Simulation summary

Calculations on Al2PdHf in P4/mmm, #123 with N12 (remark: without LO-TO splitting) yield a top zone-centre optical mode of 369 cm^-1. Calculations on Mg4RhCu in P4/mmm with HSE06 yield a calculated band gap of 0.00 eV. Calculations on Ca3SrO4 in Pm-3m, #221 (+3% isotropic strain within the (001) plane) with r2SCAN yield a calculated band gap of 3.67 eV. Calculations on Nb4S7Se in Cm, #8 with r2SCAN yield a calculated band gap of 0.00 eV. With PET-OMat-S (machine-learned potential), we obtain for orthorhombic perovskite InBiO3 in Pna21, #33 (remark: without LO-TO splitting) a top zone-centre optical mode of 549 cm^-1. With SCAN+rVV10, we obtain for AlGaN2 in R-3m, #166 (+0.75% [0001] uniaxial strain) a strain energy of 0.846 meV/atom and a stress along the uniaxial loading direction (positive for tension) of 4.843 GPa. Calculations on Sc2Pd2HgAu in Amm2 with WC yield a formation energy of -0.82 eV/atom. With rev-vdW-DF2, we obtain for 1T-HfSe2 in P-3m1, #164 a mean atomic volume of 24.8 Å^3/atom. Calculations on Hf4SnC2Se in P-6m2 with TPSS yield a calculated band gap of 0.00 eV. With PBEsol, we obtain for Cu2HgO4 in I41/amd a lowest q = 0 optical phonon frequency ν_opt (minus sign if imaginary) of 16.20 cm^-1. Calculations on AlZnNiZr in P-6m2, #187 with SevenNet-0 (machine-learned potential) yield a formation energy of -0.47 eV/atom. Calculations on Zn2PdMg in I4/mmm, #139 with PBEsol yield a mean density of states in a window of roughly ±0.2 eV centred on EF of 0.223 states/eV per atom, an average vF of 10.04 10⁵ m/s, a G_VRH of 42.73 GPa, a Young's modulus (Voigt–Reuss–Hill average) of 113.2 GPa, an elastic modulus C11 of 132.4 GPa and an elastic modulus C12 of 114.2 GPa. With OFR2, we obtain for LaMg2As2 in P-3m1, #164 a formation energy of -1.04 eV/atom. Calculations on AlRu3Ti2 in P4/mmm, #123 (+3.6% isotropic strain within the (001) plane) with MS-B86bl yield a mean density of states in a window of roughly ±0.2 eV centred on EF of 0.473 states/eV per atom, a strain energy of 47.27 meV/atom and a half-trace of the in-plane stress tensor (compression negative) of 15.39 GPa. With r2SCAN, we obtain for GaAg3 in P-6m2, #187 a mean density of states in a window of roughly ±0.2 eV centred on EF of 0.244 states/eV per atom, an average vF of 10.68 10⁵ m/s, a G_VRH of 29.24 GPa, a Young's modulus (Voigt–Reuss–Hill average) of 79.79 GPa, an elastic modulus C11 of 132.5 GPa and an elastic modulus C12 of 82.00 GPa. With PBEsol, we obtain for Ru2AlB2 in P4/mbm, #127 (remark: doubtful) a phonon-limited in-plane resistivity ρab at 300 K of 222.9 μΩ cm, a phonon-limited resistivity along the c axis at 300 K of 72.53 μΩ cm, an electron-phonon coupling parameter of 1.394 and an electron MFP at 300 K of 1.256 nm.